Computed values

formula, space group, method, m_e* [m₀]
AmSb5O12, R-3m, DFT-r2SCAN, 25.00
NaLiMn2F6, R3, r²SCAN+U, 0.58
C10H10AgF6N4PS, P2_12_12, r²SCAN+rVV10, 6.70
Li3AuO3 (lithium gold oxide), P4_2/mnm, DFT-r2SCAN, 1.60